Calculated properties

Formula & Case & Theory & Bader charge of the Mo atom (defect charge +2) [e] & Bader charge of the Mo atom (defect charge +1) [e] & Bader charge of the Mo atom (defect charge 0) [e] & Bader charge of the Mo atom (defect charge -1) [e] \\
\hline
zircon (ZrSiO$_{4}$) & Mo atom occupying a Zr lattice site (MoZr) & r2SCAN meta-GGA & 2.92 & 2.70 & 2.42 & 2.03 \\